crystal & system & theory & remark & distance from the attacked As to the leaving Se [Å] & distance from the attacked As to the molecule's O [Å] & distance from the molecule's O to the transferred H [Å] & distance from the leaving Se to the transferred H [Å] \\
\hline
glassy As$_2$Se$_3$ & reaction As-Se + H2O → As-OH + H-Se of one molecule with one As-Se bond, one site picked for a low TS, d(As–Se) = 2.52 Å, CN(attacked As) = 3 Se, CN(leaving Se) = 2 As, θ(As–Se–As) = 87°, pre-reactive complex & r2SCAN+rVV10 & a learned potential made the glass & 2.44 & 4.51 & 0.97 & 3.79 \\